Simulation summary

Q: What does r²SCAN give for Pd5In in Cmmm?
A: The Pd 4d orbital occupancy per atom is 9.3, the centroid of the occupied Pd 4d PDOS (EF = 0) is -2.48 eV, the In 5s orbital occupancy per atom is 1.1, the centroid of the occupied In 5s PDOS (EF = 0) is -6.34 eV, the In 5p orbital occupancy per atom is 1.9 and the centroid of the occupied In 5p PDOS (EF = 0) is -3.69 eV.